Computed values

DFT-PBEsol gives ordered Na$_{0.5}$Li$_{0.5}$AlO$_2$ (#166) (1/1 superlattice) a C$_{33}$ of 263.8 GPa, a C$_{44}$ of 69.24 GPa, a Voigt-Reuss-Hill Poisson ratio ν$_{VRH}$ of 0.212, a longitudinal sound velocity v$_l$ (polycrystalline) of 8.986 km/s, an aggregate shear-wave velocity V$_S$ of 5.431 km/s and a θ$_D$ from elastic constants of 867.1 K.
DFT-PBEsol gives Ti$_2$CuNi$_3$Al$_2$ (#115) a C$_{33}$ of 220.2 GPa, a C$_{44}$ of 103.8 GPa, a Voigt-Reuss-Hill Poisson ratio ν$_{VRH}$ of 0.326, a longitudinal sound velocity v$_l$ (polycrystalline) of 6.398 km/s, an aggregate shear-wave velocity V$_S$ of 3.252 km/s and a θ$_D$ from elastic constants of 466.6 K.
DFT-PBEsol predicts that ordered LiIn$_{0.5}$Ga$_{0.5}$Se$_2$ (#121) has a C$_{33}$ of 47.06 GPa, a C$_{44}$ of 16.46 GPa, a Voigt-Reuss-Hill Poisson ratio ν$_{VRH}$ of 0.322, a longitudinal sound velocity v$_l$ (polycrystalline) of 3.645 km/s, an aggregate shear-wave velocity V$_S$ of 1.866 km/s and a θ$_D$ from elastic constants of 215.4 K.
DFT-PBEsol gives In3P2As (I-4m2) a C$_{33}$ of 89.00 GPa, a C$_{44}$ of 40.10 GPa, a Voigt-Reuss-Hill Poisson ratio ν$_{VRH}$ of 0.294, an empirically estimated Vickers hardness of 4.568 GPa, a longitudinal sound velocity v$_l$ (polycrystalline) of 4.517 km/s and an aggregate shear-wave velocity V$_S$ of 2.442 km/s.
HSEsol gives SrPdCl$_4$ (#140) a C$_{33}$ of 72.79 GPa, a C$_{44}$ of 14.57 GPa, a highest Gamma-point phonon wavenumber of the calculated cell of 327.9 cm⁻¹, a Voigt-Reuss-Hill Poisson ratio ν$_{VRH}$ of 0.331, a longitudinal sound velocity v$_l$ (polycrystalline) of 4.048 km/s and an aggregate shear-wave velocity V$_S$ of 2.036 km/s.
DFT-PBEsol predicts that Hf$_3$Ru$_2$Cu (#123) has a C$_{33}$ of 264.0 GPa, a C$_{44}$ of 79.21 GPa, an isotropically averaged Drude plasma energy of 4.079 eV, an in-plane Drude plasma frequency of 4.425 eV, an intraband plasma frequency ω$_p$ (E ∥ c) of 3.280 eV and a direction-averaged ρλ of 14.82 10⁻¹⁶ Ω m².
DFT-PBEsol gives LaTiPt$_2$Ga (#119) a C$_{33}$ of 191.6 GPa, a C$_{44}$ of 27.56 GPa, an isotropically averaged Drude plasma energy of 3.052 eV, an in-plane Drude plasma frequency of 3.552 eV, an intraband plasma frequency ω$_p$ (E ∥ c) of 1.646 eV and a direction-averaged ρλ of 16.88 10⁻¹⁶ Ω m².
DFT-PBEsol gives NbTi3CN3 (P3m1) a C$_{33}$ of 733.2 GPa, a C$_{44}$ of 79.30 GPa, a largest local spin magnetic moment μ$_{spin}$ of 0.199 Bohr magnetons, a Voigt-Reuss-Hill Poisson ratio ν$_{VRH}$ of 0.281, a longitudinal sound velocity v$_l$ (polycrystalline) of 8.762 km/s and an aggregate shear-wave velocity V$_S$ of 4.838 km/s.
DFT-PBEsol predicts that Au4Al3 (I4/mmm) has a C$_{33}$ of 264.9 GPa, a C$_{44}$ of 43.86 GPa and a Voigt-Reuss-Hill Poisson ratio ν$_{VRH}$ of 0.370.
DFT-PBEsol predicts that HfTaAsP (#186) has a C$_{33}$ of 262.1 GPa, a C$_{44}$ of 146.0 GPa, a Voigt-Reuss-Hill Poisson ratio ν$_{VRH}$ of 0.273, a longitudinal sound velocity v$_l$ (polycrystalline) of 5.045 km/s, an aggregate shear-wave velocity V$_S$ of 2.819 km/s and a θ$_D$ from elastic constants of 360.6 K.
DFT-PBEsol gives LiCo$_2$P$_2$ (#139) a C$_{33}$ of 276.8 GPa, a C$_{44}$ of 53.82 GPa, a Voigt-Reuss-Hill Poisson ratio ν$_{VRH}$ of 0.290, a longitudinal sound velocity v$_l$ (polycrystalline) of 6.945 km/s, an aggregate shear-wave velocity V$_S$ of 3.778 km/s and a θ$_D$ from elastic constants of 545.9 K.
HSE12 predicts that LaYBi$_2$ (#166) has a C$_{33}$ of 85.21 GPa, a C$_{44}$ of 45.58 GPa, a Voigt-Reuss-Hill Poisson ratio ν$_{VRH}$ of 0.250, a longitudinal sound velocity v$_l$ (polycrystalline) of 3.551 km/s, an aggregate shear-wave velocity V$_S$ of 2.051 km/s and a θ$_D$ from elastic constants of 209.5 K.
DFT-PBEsol predicts that ordered Hf$_{0.5}$Zr$_{0.5}$RuP (#115) has a C$_{33}$ of 236.1 GPa, a C$_{44}$ of 49.99 GPa, a Voigt-Reuss-Hill Poisson ratio ν$_{VRH}$ of 0.375, a longitudinal sound velocity v$_l$ (polycrystalline) of 5.293 km/s, an aggregate shear-wave velocity V$_S$ of 2.365 km/s and a θ$_D$ from elastic constants of 307.5 K.
hybrid DFT (HSE06) predicts that Sc3Si5 (P-62m) has a C$_{33}$ of 190.3 GPa, a C$_{44}$ of 89.30 GPa, a Voigt-Reuss-Hill Poisson ratio ν$_{VRH}$ of 0.189, a longitudinal sound velocity v$_l$ (polycrystalline) of 7.922 km/s, an aggregate shear-wave velocity V$_S$ of 4.905 km/s and a θ$_D$ from elastic constants of 631.0 K.
r²SCAN+D3(BJ) gives ordered WSe$_{1.5}$Te$_{0.5}$ (#187) a C$_{33}$ of 52.02 GPa, a C$_{44}$ of 17.68 GPa and a Voigt-Reuss-Hill Poisson ratio ν$_{VRH}$ of 0.199.
hybrid DFT (HSE06) gives CaNiLiGa (#160) a C$_{33}$ of 51.37 GPa, a C$_{44}$ of 19.06 GPa, a Voigt-Reuss-Hill Poisson ratio ν$_{VRH}$ of 0.304, a longitudinal sound velocity v$_l$ (polycrystalline) of 4.420 km/s, an aggregate shear-wave velocity V$_S$ of 2.344 km/s and a θ$_D$ from elastic constants of 292.7 K.
DFT-PBEsol predicts that MoRh6Ga (P4/mmm) has a C$_{33}$ of 424.3 GPa, a C$_{44}$ of 193.7 GPa, a Voigt-Reuss-Hill Poisson ratio ν$_{VRH}$ of 0.282, a longitudinal sound velocity v$_l$ (polycrystalline) of 6.223 km/s, an aggregate shear-wave velocity V$_S$ of 3.431 km/s and a θ$_D$ from elastic constants of 475.8 K.
DFT-PBEsol gives Mg$_2$Ni$_3$In (#166) a C$_{33}$ of 200.9 GPa, a C$_{44}$ of 52.17 GPa, an isotropically averaged Drude plasma energy of 3.576 eV, an in-plane Drude plasma frequency of 3.097 eV, an intraband plasma frequency ω$_p$ (E ∥ c) of 4.379 eV and a direction-averaged ρλ of 15.19 10⁻¹⁶ Ω m².
DFT-PBEsol predicts that delafossite AgAlO2 (R-3m) (at 6 GPa) has a C$_{33}$ of 562.7 GPa, a C$_{44}$ of 16.47 GPa and a Voigt-Reuss-Hill Poisson ratio ν$_{VRH}$ of 0.352.
DFT-PBEsol predicts that Y5Zn (P4/mmm) has a C$_{33}$ of 68.12 GPa, a C$_{44}$ of 36.90 GPa, an isotropically averaged Drude plasma energy of 3.002 eV, an in-plane Drude plasma frequency of 3.394 eV, an intraband plasma frequency ω$_p$ (E ∥ c) of 1.999 eV and a direction-averaged ρλ of 17.20 10⁻¹⁶ Ω m².
DFT-PBEsol gives Rb$_2$AuH$_5$ (#107) a C$_{33}$ of 21.15 GPa, a C$_{44}$ of 7.00 GPa, a Voigt-Reuss-Hill Poisson ratio ν$_{VRH}$ of 0.285, a longitudinal sound velocity v$_l$ (polycrystalline) of 2.340 km/s, an aggregate shear-wave velocity V$_S$ of 1.283 km/s and a θ$_D$ from elastic constants of 158.8 K.
DFT-PBEsol gives ZrNbAs (I4/mmm) a C$_{33}$ of 315.8 GPa, a C$_{44}$ of 67.19 GPa and a Voigt-Reuss-Hill Poisson ratio ν$_{VRH}$ of 0.337.
DFT-PBEsol gives CaYB$_4$ (#191) a C$_{33}$ of 304.8 GPa, a C$_{44}$ of 119.0 GPa, an isotropically averaged Drude plasma energy of 3.797 eV, an in-plane Drude plasma frequency of 4.486 eV, an intraband plasma frequency ω$_p$ (E ∥ c) of 1.734 eV and a direction-averaged ρλ of 18.36 10⁻¹⁶ Ω m².
DFT-PBEsol gives Sc$_2$ZrAlC (#123) a C$_{33}$ of 302.1 GPa, a C$_{44}$ of 82.71 GPa, an isotropically averaged Drude plasma energy of 3.161 eV, an in-plane Drude plasma frequency of 2.912 eV, an intraband plasma frequency ω$_p$ (E ∥ c) of 3.607 eV and a direction-averaged ρλ of 20.48 10⁻¹⁶ Ω m².